DFT (LDA) gives ordered MnAl₁.₅Ga₁.₅ (P2/m) (remark: doubtful: it includes the strain energy of another functional's geometry) a relative energy E_rel (reference: C222 ordering) of 5.032 meV/atom.